DFT results

Within PBEsol, N₃NbTaV [P6̄] (remark: doubtful) is found to have a density of states within about 0.2 eV of the Fermi energy of 0.189 states/eV per atom.

AgIn [C2/m] was studied in PBEsol, where its density of states within about 0.2 eV of the Fermi energy equals 0.316 states/eV per atom and its mean magnitude of the group velocity on the Fermi surface equals 12.12 10⁵ m/s.